DFT results

amorphous SiO<sub>2</sub> film surface with an areal OH density of 4.1/nm², reaction [C7H17NO2Si]H* + Ru(EtCp)2 → [C7H17NO2Si]Ru(EtCp)* + EtCpH (Ru(EtCp)2 = bis(ethylcyclopentadienyl)ruthenium) at a full inhibitor layer of (3-aminopropyl)triethoxysilane (bound by APTES + H* → SiC7H18NO2* + C2H6O; 1.4 per nm²), less one molecule per cell,, lateral cell area 1.45 nm², under 10 Pa of gas
functional: transition-state theory on ωB97M-V//r²SCAN+rVV10
remark: not checked against measurements; an unconfirmed saddle; one patch of a glass that a learned potential made; other bonds change too; the product can fall back, so it assumes a further step that takes 1 s; the separated products may be too high; the slab has a lower form; with estimated vibrations
common logarithm of the net per-site reaction rate in s⁻¹ at 150 °C, competition from other reactions ignored: -30.3
common logarithm of the net per-site reaction rate in s⁻¹ at 250 °C, competition from other reactions ignored: -24.9
common logarithm of the net per-site reaction rate in s⁻¹ at 350 °C, competition from other reactions ignored: -21.4

non-crystalline Si<sub>3</sub>N<sub>4</sub> with 4.3 surface NH<sub>2</sub> and 4.3 surface NH per square nanometer, reaction N-H* + HfCl4 → N-HfCl3* + HCl at a full inhibitor layer of acetylacetone (enol) (bound by Hacac + NH2* → C5H7O2* + NH3; 3.4 per nm²), lateral cell area 1.16 nm², under 10 Pa of gas
functional: transition-state theory on ωB97M-V//r²SCAN+rVV10
remark: not checked against measurements; an unconfirmed saddle; its edge-sharing tetrahedra may be unusually reactive; one patch of a glass that a learned potential made; the slab has a lower form; with estimated vibrations
common logarithm of the net per-site reaction rate in s⁻¹ at 150 °C, competition from other reactions ignored: -20.5
common logarithm of the net per-site reaction rate in s⁻¹ at 250 °C, competition from other reactions ignored: -15.0
common logarithm of the net per-site reaction rate in s⁻¹ at 350 °C, competition from other reactions ignored: -12.8